Computed values

Calculations on the (11-20) face of RuIr [R-3m, No. 166] (6.7 Å thick) with DFT-PBEsol yield an E_surf of 3.4 J/m².

Calculations on the (001) face of B1 manganous oxide (10.8 Å thick) with optB88-vdW (remark: not the ground state) yield an E_surf of 1.0 J/m².

Calculations on the (100) face of BaIn4 [I4/mmm, No. 139] (9.9 Å thick) with DFT-PBE (remark: doubtful: it includes the strain energy of another functional's geometry) yield an E_surf of 0.4 J/m².

With DFT-PBE, we obtain for the (100) surface of W3Mo2 [C2/m] (7.0 Å film) an E_surf of 3.6 J/m².

With PET-OMat-S (machine-learned potential), we obtain for the (11-20) face of Ge2TeSe [R3m, No. 160] (6.1 Å thick) an E_surf of 0.3 J/m².

With DFT-PBEsol, we obtain for the (001) face of WMo2 [Fmmm, No. 69] (13.3 Å thick) an E_surf of 3.2 J/m².

Calculations on the (111) face of Cu3Au-type Pd3Sn (6.9 Å thick) with DFT (LDA) (remark: doubtful: it includes the strain energy of another functional's geometry) yield an E_surf of 1.5 J/m².

With MACE-MPA-0 (machine-learned potential), we obtain for the (010) face of TiO2 (titanium(IV) oxide) [Pnma, No. 62] (5.7 Å thick) an E_surf of 0.2 J/m². In the lab, TiO2 (rutile, P42/mnm) shows a mean surface energy of 2.2 J/m² (surface enthalpy).

With TPSS, we obtain for the (110) face of B2 caesium chloride (5.8 Å thick) (remark: doubtful: it includes the strain energy of another functional's geometry) an E_surf of 0.1 J/m².

With MEAM (force field), we obtain for the (010) face of CoFe [P21/m, No. 11] (5.9 Å thick) an E_surf of 2.3 J/m².

Calculations on the (0001) surface of h-MgO [P63/mmc] (10.6 Å film) with DFT-r2SCAN (remark: doubtful: it includes the strain energy of another functional's geometry) yield an E_surf of 1.0 J/m². Measurements on MgO (Fm-3m) find a mean surface energy of 1 J/m² (298 K, in vacuum).

Calculations on the (001) surface of AgCuF4 [P21/c] (11.4 Å film) with DFT-PBE yield an E_surf of 0.1 J/m².

With DFT-PBE, we obtain for the (11-20) face of CuGaS2 (copper thiogallate) [P3m1, No. 156] (7.6 Å thick) an E_surf of 0.2 J/m².

Calculations on the (11-20) face of CaCd2As2 [P-3m1, No. 164] (8.9 Å thick) with PET-MAD-S 1.6 (machine-learned potential) yield an E_surf of 0.7 J/m².

With DFT-r2SCAN, we obtain for the (110) face of HfNbC2 [P4/mmm, No. 123] (9.1 Å thick) an E_surf of 1.6 J/m².

Calculations on the (110) face of C1b MnCoSb (6.2 Å thick) with MACE-MPA-0 (machine-learned potential) yield an E_surf of 1.1 J/m².